DFT results

HSE12 gives tetragonal AgCu<sub>3</sub>(110) in P4/mmm, no. 123 (9.5 Å thick) a calculated bandgap of 0.00 eV.
hybrid DFT (HSE06) gives monoclinic Ti<sub>4</sub>Ta<sub>4</sub>W<sub>3</sub>(110) in C2/m, no. 12 (8.9 Å thick) a density of states within about 0.2 eV of the Fermi energy of 0.844 states/eV per atom.
hybrid DFT (HSE06) gives a neutral vacant germanium site in monoclinic Sc<sub>4</sub>GeAsTe<sub>2</sub> in P2/m, no. 10 (32 atoms/cell) a density of states within about 0.4 eV of the Fermi energy of 0.341 states/eV per atom.
DFT (r2SCAN) predicts that a neutral vacant zirconium site in hexagonal Zr<sub>3</sub>Ti<sub>3</sub>GaSb<sub>2</sub> in P-62m, no. 189 (27 atoms/cell) has an average outward relaxation of the first-neighbor shell around the defect of -0.024 Å and a largest displacement magnitude among host-lattice atoms of 0.088 Å.
DFT-PBEsol gives a neutral copper-on-nickel antisite defect (site 1 of 4) in tetragonal CrNi<sub>9</sub>Cu<sub>2</sub> in P4/mmm, no. 123 (48-atom supercell, referenced to the pure elements) a defect formation enthalpy ΔH<sub>f</sub> of 0.39 eV.
DFT (r2SCAN) predicts that monoclinic AgFeO<sub>2</sub>(001) in C2/c, no. 15 (7.4 Å thick) has a density of states within about 0.2 eV of the Fermi energy of 0.491 states/eV per atom, a spin polarization around the Fermi energy of -24.86 % and a largest atomic spin magnetic moment of 3.933 Bohr magnetons.
DFT (LDA) predicts that neutral interstitial hydrogen in tetragonal ordered KNaS<sub>0.5</sub>Se<sub>0.5</sub> in P4mm, no. 99 (24 atoms/cell) has a total magnetic moment per cell of 1 Bohr magnetons and a largest atomic spin magnetic moment of 0.341 Bohr magnetons.
HSEsol gives fluorite NpO<sub>2</sub>(111) (12.3 Å thick) a magnetization M of 1.00 μB per atom.
MACE-MPA-0 (machine-learned potential) gives a neutral aluminum-on-arsenic antisite defect (site 5 of 5) in trigonal In<sub>4</sub>Al<sub>2</sub>PAs<sub>5</sub> in P3m1, no. 156 (36-atom supercell, referenced to the pure elements) a defect formation enthalpy ΔH<sub>f</sub> of 1.90 eV.
PBEsol+DMFT gives rhombohedral Co<sub>3</sub>CuS<sub>8</sub> in R-3, no. 148 a largest local d moment surviving at long times in the paramagnet of 0.426 Bohr magnetons and an instantaneous d-shell moment (maximum over sites) of 1.418 Bohr magnetons.
vdW-DF predicts that orthorhombic Sr<sub>2</sub>Sn<sub>2</sub>Bi(110) in Cmmm, no. 65 (4.4 Å thick) has a work function of 2.87 eV.
hybrid DFT (HSE06) predicts that cubic ZrCu<sub>2</sub>Zn(110) in Fm-3m, no. 225 (8.7 Å thick) (remark: doubtful: it includes the strain energy of another functional's geometry) has a surface energy σ of 1.78 J/m^2.
SevenNet-l3i5 (machine-learned potential) gives CdSnZnO3 in P21/m a K<sub>0</sub> of 46 GPa.
hybrid DFT (HSE06) predicts that Pt substituting for Co in VCo3 in Pm-3m (1 in 24) has a density of states within about 0.4 eV of the Fermi energy of 0.407 states/eV per atom.
r2SCAN+SOC predicts that monoclinic Ta<sub>2</sub>WMo<sub>6</sub>(100) in C2/m, no. 12 (12.2 Å thick) has a density of states within about 0.2 eV of the Fermi energy of 0.614 states/eV per atom.
DFT (LDA) predicts that cubic PdTl<sub>2</sub>Cl<sub>6</sub> in Fm-3m, no. 225 has a mean atomic volume of 23.1 Å3/atom.
GW (G0W0 from r2SCAN) gives orthorhombic Ba<sub>2</sub>SrTi<sub>2</sub>O<sub>7</sub> in Cmmm, no. 65 a calculated bandgap of 3.53 eV.
DFT-PBEsol gives hexagonal Sr<sub>6</sub>SiSn<sub>2</sub> in P-62m, no. 189 an isotropic shear modulus μ (Hill approximation) of 18.46 GPa, a polycrystalline Young's modulus (Hill) of 45.91 GPa, a c<sub>11</sub> of 51.24 GPa, a c<sub>12</sub> of 21.54 GPa, a c<sub>13</sub> of 16.78 GPa and a c<sub>33</sub> of 55.82 GPa.
rVV10 predicts that monoclinic ordered Hf<sub>0.75</sub>Zr<sub>0.25</sub>Se<sub>1.5</sub>Te<sub>0.5</sub> in Cm, no. 8 has a mean atomic volume of 27.4 Å3/atom.
DFT (r2SCAN) predicts that a neutral rhodium-on-iridium antisite defect in hexagonal Mg<sub>4</sub>IrRhSn<sub>2</sub> in P-6m2, no. 187 (32 atoms/cell) has an average outward relaxation of the first-neighbor shell around the defect of 0.004 Å and a largest displacement magnitude among host-lattice atoms of 0.014 Å.
DFT (r2SCAN) predicts that Sr substituting for Ba in Ba2AuSb in P4/mmm (1 in 16) has a unit-cell edge length a of 5.794 Å, a c of 4.187 Å, an average distance from the dopant site to its 8 nearest neighbors of 3.495 Å and a volume change per atom of -0.847 %.
DFT (r2SCAN) gives orthorhombic MoPd<sub>5</sub>(010) in Cmmm, no. 65 (5.8 Å thick) a density of states within about 0.2 eV of the Fermi energy of 1.009 states/eV per atom.
DFT (LDA) predicts that a cadmium substitutional on yttrium in orthorhombic SrYCuS<sub>3</sub> in Cmcm, no. 63 (substitution level 1/6) (remark: doubtful: it includes the strain energy of another functional's geometry) has a ΔE<sub>sub</sub> of 5.39 eV.
r2SCAN+rVV10 predicts that a neutral vacant magnesium site (site 2 of 2) in rhombohedral Mg<sub>2</sub>AlBiO<sub>6</sub> in R3, no. 146 (40-atom supercell, referenced to the pure elements) has a defect formation enthalpy ΔH<sub>f</sub> of 9.50 eV.